Simulation summary

We ran r²SCAN on H interstitial in amorphous In-Ti-O (In:Ti = 5:1) (q = +1, hydroxyl site: O coordinated by In (2.22 Å), In (2.22 Å), In (2.24 Å), next O 1.62 Å away from H) (remark: a learned potential made the glass; this method's wavenumbers just missed their lab check) and found that its O-H stretching frequency in the harmonic approximation is 2965 cm^-1, its bond length d(O-H) is 1.002 Å and its Bader net charge on hydrogen is 0.61 e. We ran r²SCAN on H interstitial in amorphous In-Mg-Zn-O (In:Mg:Zn = 3:1:2) (q = -1, hydroxyl site: O coordinated by In (2.13 Å), In (2.32 Å), In (2.51 Å), next O 1.81 Å away from H) (remark: a learned potential made the glass; this method's wavenumbers just missed their lab check) and found that its O-H stretching frequency in the harmonic approximation is 3282 cm^-1, its bond length d(O-H) is 0.988 Å and its Bader net charge on hydrogen is 0.61 e. We ran r²SCAN on H interstitial in amorphous In-Ga-Sn-O (In:Ga:Sn = 4:1:1) (charge -1 (hydroxyl), O–Ga bond length 2.02 Å, O–In 2.17 and 2.30 Å, H to next O 1.63 Å) (remark: a learned potential made the glass; this method's wavenumbers just missed their lab check) and found that its O-H stretching frequency in the harmonic approximation is 3169 cm^-1, its bond length d(O-H) is 0.990 Å and its Bader net charge on hydrogen is 0.62 e. When interstitial H in amorphous In-Mg oxide (In:Mg = 5:1) (charge -1, as a hydroxyl whose O is bonded to In at 2.17 Å, In at 2.26 Å, In at 2.51 Å, with the next O 1.76 Å from H) is calculated with r²SCAN (remark: a learned potential made the glass; this method's wavenumbers just missed their lab check), the O-H stretching frequency in the harmonic approximation is 3122 cm^-1, the bond length d(O-H) is 0.995 Å and the Bader net charge on hydrogen is 0.60 e. When H interstitial in amorphous In-Sn-O (In:Sn = 1:1) (charge: -1, geometry: hydroxyl, O–In: 2.07 Å, O–Sn: 2.20 Å, H to next O: 1.65 Å) is calculated with r²SCAN (remark: a learned potential made the glass; this method's wavenumbers just missed their lab check), the O-H stretching frequency in the harmonic approximation is 3210 cm^-1, the bond length d(O-H) is 0.988 Å and the Bader net charge on hydrogen is 0.61 e. When interstitial H in amorphous In2O3 (in cells of 150 atoms) (q = +1, hydroxyl site: O coordinated by In (2.15 Å), In (2.23 Å), In (2.24 Å), next O 1.73 Å away from H) is calculated with r²SCAN (remark: a learned potential made the glass; this method's wavenumbers just missed their lab check), the O-H stretching frequency in the harmonic approximation is 3074 cm^-1, the bond length d(O-H) is 0.998 Å and the Bader net charge on hydrogen is 0.61 e.